Simulation summary

elemental silicon (Si) (space group Fd3̄m, cubic), Si-site Mo at a full 60° dislocation, Burgers vector 1/2⟨110⟩, line along ⟨110⟩, glide plane (111), core structure: glide set, with a 5/7 ring and its core atoms paired along the line, one defect per 15.4 Å of line by r2SCAN meta-GGA => nearest-neighbor distance of Mo at the dislocation core, charge state 0 2.42 Å, Löwdin charge on Mo at the dislocation core in charge state 0 0.22 e, Hirshfeld magnetic moment of Mo at the dislocation core in charge state 0 0.07 Bohr magnetons, distance of the lowest-energy site from the dislocation core centre, charge state 0 1.7 Å, ΔV/V (Voronoi) of its most favorable site in the clean core (q = 0) 2.6 %